At the DFT-PBEsol level, monoclinic CaBeSe2 in Cm shows a mean long-wavelength refractive index of 2.432.
At the DFT-PBEsol level, NaLiTe in P4/nmm shows a mean long-wavelength refractive index of 2.304 and a n_e − n_o of -0.055.
According to DFT-PBEsol, Al3PAs2 in P3m1 has a mean long-wavelength refractive index of 3.018 and a n_e − n_o of -0.002.
According to DFT (r2SCAN), InWN3 in P21/m has a mean long-wavelength refractive index of 2.744.
At the DFT-PBEsol level, tetragonal RbNaTe in P4/nmm shows a mean long-wavelength refractive index of 2.083.
At the DFT-PBEsol level, tetragonal CaAl2S4 in I422 shows a mean long-wavelength refractive index of 2.297 and a n_e − n_o of 0.131.
According to DFT-PBEsol, SrBaNI in P63mc has a mean long-wavelength refractive index of 2.460.
At the DFT (r2SCAN) level, monoclinic KNaLi2Be4Sb3P in Cm (remark: doubtful) shows a mean long-wavelength refractive index of 2.941.
According to DFT-PBEsol, hexagonal KNbS2 in P-6m2 has a mean long-wavelength refractive index of 3.237.
According to DFT-PBEsol, Mg2CdZnO4 in P-4m2 has a mean long-wavelength refractive index of 2.047.
At the DFT-PBEsol level, tetragonal Be4CdS5 in I-4m2 shows a mean long-wavelength refractive index of 2.383 and a n_e − n_o of 0.057.
At the DFT-PBEsol level, half-Heusler TiNiGe in F-43m shows a mean long-wavelength refractive index of 4.657 and a n_e − n_o of 0.000.
According to DFT-PBEsol, rhombohedral CaLaNO in R3m has a mean long-wavelength refractive index of 2.484.
According to DFT-PBEsol, trigonal YAgSe2 in P3m1 has a mean long-wavelength refractive index of 2.939.
At the DFT (r2SCAN) level, cubic Sn6SiO8 in F-43m (remark: doubtful: the cells may differ in a second way, such as a distortion that only some of them made, so their differences needn't come from the stated change) shows a mean long-wavelength refractive index of 2.240.
At the DFT-PBEsol level, rhombohedral ScBS3 in R-3c shows a mean long-wavelength refractive index of 2.809.
At the DFT-PBEsol level, tetragonal K5AuO2Te in P4/mmm shows a mean long-wavelength refractive index of 1.845.
At the DFT-PBEsol level, monoclinic Ga2AlP2As in Cm shows a mean long-wavelength refractive index of 3.246.
According to DFT-PBEsol, rhombohedral Sc6GaN7 in R-3 has a mean long-wavelength refractive index of 3.309.
At the DFT-PBEsol level, trigonal CaMg5P4 in P-3m1 shows a mean long-wavelength refractive index of 2.952.
At the DFT-PBEsol level, trigonal Ca3S2Se in P-3m1 shows a mean long-wavelength refractive index of 2.332 and a n_e − n_o of -0.006.
In experiments on unstrained AlP (zincblende, F-43m), the refractive index is 3 (298 K). At the DFT-PBEsol level, zinc-blende AlP in F-43m (-3% biaxial strain in the (111) plane) shows a mean long-wavelength refractive index of 2.885 and a n_e − n_o of 0.044.
At the DFT (r2SCAN) level, tetragonal CuInSiS4 in I-4 shows a mean long-wavelength refractive index of 2.494.
At the DFT-PBEsol level, hexagonal RbLuO2 in P63/mmc shows a mean long-wavelength refractive index of 1.977 and a n_e − n_o of -0.102.